Compound & Symmetry & System & Method & Remark & Result \\
\hline
Ni$_2$AlAs & Pmn2$_1$, orthorhombic & (001) biaxial strain, ε = +1.6% & WC & - & density of states within about 0.2 eV of the Fermi level 0.322 states/eV per atom \\
HfZr2Fe & P4/mmm & - & DFT-LDA & - & density of states within about 0.2 eV of the Fermi level 1.178 states/eV per atom; mean Fermi velocity 3.115 10⁵ m/s \\
FeSe & P4/nmm, tetragonal & - & DFT-LDA & doubtful & density of states within about 0.2 eV of the Fermi level 0.755 states/eV per atom; mean Fermi velocity 2.518 10⁵ m/s \\
RbLaZr$_2$O$_6$ & P4/mmm, tetragonal & - & RPBE & - & theoretical band gap 2.92 eV \\
BaAl$_2$HfO$_6$ & R32, rhombohedral & - & RPBE & - & electron effective mass 0.65 m_e \\
WCrO$_6$ & P4/mmm, tetragonal & - & DFT (PBE) & - & density 5.252 g/cm³; mean distance to the nearest neighbour 1.850 Å; lattice constant a 3.757 Å; lattice constant c 7.432 Å; mean distance from the Cr site to its 6 nearest neighbours 1.853 Å \\
WZr3Si2Ge2 & Pm & on the lattice of WTi3Si2Ge2 & vdW-DF-cx & - & density of states within about 0.2 eV of the Fermi level 0.568 states/eV per atom \\
Mg2Zn3O5 & R3m & at 2 GPa & mBJ & - & hole mass (harmonic mean over directions) 1.408 m_e \\